Computed values

compound  space group  case  functional  remark  result
La2Cu2O5  Pbam  B substitutional on Cu, 1 of 8 replaced  r2SCAN+SOC  -  electronic density of states near the Fermi level (within about 0.4 eV) 0.170 states/eV per atom
PdPt2Sb2  R-3m  In_Sb defect, sublattice concentration 1/14  r2SCAN+SOC  -  electronic density of states near the Fermi level (within about 0.4 eV) 0.393 states/eV per atom
Fe2RhPd  P4/mmm  -  hybrid DFT (HSE06)  doubtful: the cells may be in different spin or electronic states, so their differences needn't come from the stated change  electronic density of states near the Fermi level (within about 0.4 eV) 0.424 states/eV per atom
gamma′-TaCo3  -  -  DFT (PBEsol)  -  electronic density of states near the Fermi level (within about 0.4 eV) 1.089 states/eV per atom
La3InGe  Fmmm  Si_In defect, sublattice concentration 1/6  r2SCAN+SOC  -  electronic density of states near the Fermi level (within about 0.4 eV) 0.794 states/eV per atom
Ti5Si3  P63/mcm  In substituting for Si, 1 in 12  HISS  -  electronic density of states near the Fermi level (within about 0.4 eV) 0.388 states/eV per atom
Ba4AsSe2  Cmcm  -  GAM  -  electronic density of states near the Fermi level (within about 0.4 eV) 0.550 states/eV per atom
SnPt3Se8  P-3m1  neutral Pt_Se defect (site 1 of 4), 36-atom supercell  SCAN+rVV10  -  electronic density of states near the Fermi level (within about 0.4 eV) 0.099 states/eV per atom
SrCo2O3  Cmmm  -  DFT (LDA)  -  electronic density of states near the Fermi level (within about 0.4 eV) 0.923 states/eV per atom; electron spin polarization in an energy window around EF -67.24 %; largest atomic spin magnetic moment 1.474 μ_B
Fe5CoNi4  P4/mmm  Li_Ni defect (site 2 of 2), dopant: Li, 12.5%  DFT (r2SCAN)  -  electronic density of states near the Fermi level (within about 0.4 eV) 0.659 states/eV per atom; electron spin polarization in an energy window around EF -60.52 %; total spin magnetic moment of the cell 35.74 μ_B; largest atomic spin magnetic moment 2.863 μ_B
WAl12  Im-3  Sn_Al defect, sublattice concentration 1/24  AM05  -  electronic density of states near the Fermi level (within about 0.4 eV) 0.315 states/eV per atom
La3Zn8In3  C2/m  -  DFT (r2SCAN)  -  electronic density of states near the Fermi level (within about 0.4 eV) 0.479 states/eV per atom